Simulation summary

| crystal | symmetry | system | functional | calculated minimum vertical band gap [eV] | mh* (harmonic average over directions) [m_0] |
|---|---|---|---|---|---|
| orthorhombic SiSe2 | Ibam | [100] axis strained by +1.5%, remaining dimensions unchanged | HSE06+D3 | 3.249 | 1.481 |